Ba1 Sb2 Se4 (space group P2₁/c), Sb_Se center, reduced coordinates (0.4, 0.08, 0.4), position 4e
functional: r²SCAN+rVV10 with HSE06 band edges
remark: further charges may be stable
number of unpaired electrons (q = +2): 1
number of unpaired electrons (q = +1): 0.00
number of unpaired electrons (q = -1): 0.00

(010) Ba1 Pd1 Si2 surface (space group Pmmn), Si termination above BaPd
functional: r²SCAN
work function Φ: 3.76 eV

Ir1 S2 (space group Pnma), Cl_S center, Wyckoff position 4c at (0.49, 0.25, 0.72)
functional: r²SCAN with HSE06 band edges
remark: further charges may be stable
ε(+1/0) − Ev: 1.08 eV
Ec − ε(+1/0): 0.06 eV

Ta3TeI7 (space group P63mc)
functional: r²SCAN+rVV10
lattice strain on going from bulk to free-standing monolayer: 0.0 %
d_interlayer (bulk): 7.01 Å
min. interlayer contact length: 3.80 Å

Ga1 In1 O7 Zn4 (space group P6₃/mmc)
functional: r²SCAN
energy above the hull (EAH): 13 meV/atom
E_coh: 4.15 eV per atom
mass density: 6.06 g/cm³

SrCu2O4 (space group I41/a), Y on Sr's site
functional: HSE06
remark: further charges may be stable
ε(+1/0) − Ev: 1.60 eV
Ec − ε(+1/0): 0.71 eV

Mg₀.₁₁₁Pb₀.₈₈₉Se (space group Fm-3m), disordered solid solution
functional: HSE06
calculated electronic band gap: 1.08 eV

(110) O3 W1 surface (space group Pbcn), WO termination above 2 O
functional: r²SCAN
perpendicular relaxation of the outermost tungsten atoms away from the slab's central plane: -1.14 Å
perpendicular relaxation of the outermost oxygen atoms away from the slab's central plane: 0.49 Å